Computed values

rhombohedral perovskite LaAlO$_3$, Al-site Mg (MgAl), charge -1, atom: O with 1 Al at 1.84 Å, 1 Mg at 2.00 Å and 4 La at 2.46 to 2.88 Å, 2.0 Å from the defect by HSE06 ΔSCF on r2SCAN geometries (remark: such values missed their lab check) -> O 1s XPS chemical shift relative to the defect-free host -0.52 eV
CHCHCHCHCHCHCCH adsorbed on Cu(111) by rev-vdW-DF2 (remark: this method missed its lab check) -> E$_{form}$ using CH$_4$ gas and H$_2$ gas as references 10.67 eV
PhSH adsorbed on bare monoclinic WO3(001), coverage 0.92 per nm², intact by HSE06-D3//r2SCAN+rVV10 (remark: not checked against measurements) -> E$_{ads}$ (negative for stable adsorption) -1.20 eV
a-In-Ga-O (cation ratio In:Ga = 3:1), nearest metal to an H on metal at an O vacancy holding one H (charge +1) by HSE06 ΔSCF on r2SCAN geometries (remark: not checked against measurements; a learned potential made the glass) -> 1-sigma scatter of the Ga 2p core-electron binding energy shift (ΔCEBE) across 7 sites where the atom concerned is gallium 0.20 eV
insertion channel of the gas-phase SiF$_2$ + WF$_6$ reaction leading to W(SiF$_3$)F$_5$ by ωB97M-V//ωB97X-D3(BJ) (remark: this method missed its lab check on transition metals' reaction enthalpies) -> heat of reaction ΔH at 298 K -93.8 kJ mol⁻¹, reaction Gibbs free energy (T = 100 °C, p = 1 bar) -41.3 kJ mol⁻¹, reaction Gibbs free energy (T = 200 °C, p = 1 bar) -25.9 kJ mol⁻¹, reaction Gibbs free energy (T = 300 °C, p = 1 bar) -10.6 kJ mol⁻¹, reaction Gibbs free energy (T = 400 °C, p = 1 bar) 4.7 kJ mol⁻¹
the gas-phase dissociation Si(nBu)Cl2 → SiCl2 + nBu by ωB97M-V//ωB97X-D3(BJ) (remark: not checked against measurements) -> BDE(0 K) 1.79 eV
MnP-type PdSi, after r2SCAN structural relaxation, unit cell with b < a < c by r2SCAN + Boltzmann transport with a constant mean free path (remark: not checked against measurements) -> transverse ordinary magnetoresistance Δρ/ρ$_0$ (three-axis mean, B × mean free path = 100 T·nm) 1.4 %, transverse ordinary magnetoresistance Δρ/ρ$_0$ (three-axis mean, B × mean free path = 1000 T·nm) 31 %, longitudinal Lorentz-force magnetoresistance Δρ/ρ$_0$ (three-axis mean, B × mean free path = 100 T nm) 0.51 %, longitudinal Lorentz-force magnetoresistance Δρ/ρ$_0$ (three-axis mean, B × mean free path = 1000 T nm) 11 %
NF3 adsorbed on β-Si3N4(0001) with 6.0 F and 6.0 NH per nm², coverage 0.67 per nm², intact by r2SCAN+rVV10 -> adsorbate net charge from Bader analysis 0.00 e, vacuum level shift upon adsorption -0.01 eV
pristine Ru(0001), surface Ru atom (bonded to 9 Ru, and to Cl of the adsorbate; level with the adsorbate-free surface's top heavy atom; one of 8 alike) beside reacted MoOCl4 (split into ClMoO (on Ru) and 3 × Cl (on Ru)), at a coverage of 0.99/nm² by RPBE ΔSCF on r2SCAN+rVV10 geometries (remark: its lab check passed, but had no case like this; other products may be lower) -> binding energy of the Ru 3d5/2 photoemission line (zero at the Fermi level, calibrated using one measured line) 279.70 eV, Ru 3d5/2 chemical shift referenced to the substrate's own Ru 3d5/2 line -0.29 eV
a-In-Zn-O (cation ratio In:Zn = 1:1), Zn atom (bonded to 4 O; 3.97 Å from the defect) at interstitial H (charge -1; as H on metal; nearest metals In at 2.0 Å, In at 2.0 Å, Zn at 2.8 Å, In at 2.9 Å and In at 3.8 Å) by HSE06 on r2SCAN geometries (remark: such values missed their lab check; a learned potential made the glass; usually not the lowest form at this charge; the sign means little, as η is near 1) -> QCC C_Q for Zn-67 -21.8 MHz
amorphous In-Ga-Zn-O (In:Ga:Zn = 10:1:1), In atom (neighbours O at 2.08, 2.12, 2.18 and 2.31 Å; H at 1.80 Å; nearest metal In at 3.17 Å; 1.8 Å from the defect) at an O vacancy holding one H (charge -1; as H on metal; the missing O was bonded to 4 In; nearest metals In at 2.2 Å, In at 2.4 Å, In at 2.5 Å, In at 2.6 Å and In at 2.6 Å) by r2SCAN ΔSCF (remark: not checked against measurements; a learned potential made the glass; it may ionize in a larger cell; metals trap two of the electrons, and in HSE06 such forms are almost never as stable as charge +1; without the cell's charged background, about 0.2 eV higher per unit of positive charge) -> indium 3d core-level binding energy minus its mean value in the film without defects 0.20 eV
bare copper(111) versus amorphous SiO$_2$, OH coverage 4.1 nm⁻², initial uptake of isopropoxodimethylaluminium after the inhibitor bis(dimethylamino)dimethylsilane (100 Pa; a full layer wherever it stays), precursor supplied at 10 Pa by transition-state theory on optB88-vdW//r2SCAN+rVV10 (no better than guessing on published processes) (remark: r2SCAN+rVV10 missed its lab check on sticking probabilities; first steps on ideal surfaces, not a film's selectivity; one patch of a glass that a learned potential made; the limits are for a further step that takes 1 s or no time; the reference surface relaxed to a lower form; the slab has a lower form; this approach missed its lab check on selectivity; uptake on Cu(111) may be too high; uptake on SiO2 is rough) -> lower bound on log10 of the ratio of uptake rates, Cu(111) to SiO$_2$, at 350 °C 0.4, upper limit of log10 of the uptake rate on Cu(111) over that on SiO$_2$ at 350 °C 1.5
H-terminated Ge(111) (one H per surface Ge atom), etch step (*Ge)3GeF + HF(g) + HF(g) → (*Ge)2GeF2 + *GeH + HF(g) (HF breaking the Ge-Ge back bond, with a second HF as the proton's relay), supercell cross-section 1.25 nm² by HSE06-D3(BJ)//r2SCAN+rVV10 (remark: r2SCAN+rVV10 missed its lab check on barriers) -> activation energy from the adsorbed state 2.48 eV, energy of the transition state with respect to the infinitely separated reactants 1.63 eV, backward activation energy E$_a$,b (adsorbed products as reference) 1.54 eV
wurtzite-structure Ga$_{0.75}$Sc$_{0.25}$N with 16.7% of its cation sites occupied by Lu, fully relaxed Ga$_{28}$Sc$_{12}$Lu$_8$N$_{48}$ supercell, one special quasi-random structure by LDA (remark: not checked against measurements) -> cell length a 3.340 angstrom, c lattice parameter 5.126 angstrom
a-In-Ga-O (cation ratio In:Ga = 1:1), Ga atom (bonded to 4 O at 1.81 to 1.91 Å), melt-quench model no. 2, without defects by r²SCAN (remark: such values missed their lab check; a learned potential made the glass) -> ⁷¹Ga quadrupolar coupling constant C_Q -19.5 MHz, η$_Q$ 0.80
amorphous InGaZnO4, O atom (bonded to 1 In and 2 Ga; 1.96 Å from the defect) at an O vacancy holding two H (charge +2; as one H on metal and a hydroxyl; the missing O was bonded to 1 In and 2 Ga; nearest metals Ga at 1.9 Å, Ga at 2.1 Å, In at 2.3 Å, Zn at 2.9 Å and Zn at 3.1 Å) by LAK on r2SCAN geometries (remark: such values missed their lab check; a learned potential made the glass; includes a lasting rearrangement of the glass) -> ¹⁷O quadrupolar coupling constant C_Q 4.88 MHz